We ran r2SCAN meta-GGA on monoclinic LaCN2I (space group No. 11) and found that its calculated minimum vertical band gap is 2.440 eV.